{"compound": "LaAu4Al8Ge", "space_group": "I4/mmm", "method": "r2SCAN meta-GGA", "colour parameter L*": 73, "CIELAB red-green coordinate a*": -1, "CIE b*": -2, "CIELAB chroma": 2}
{"compound": "BaLuCuFeO5", "space_group": "P4mm", "method": "r2SCAN meta-GGA", "average spin moment per Cu atom including induced moments [Bohr magnetons]": 0.62, "average spin moment per Fe atom including induced moments [Bohr magnetons]": 4.7}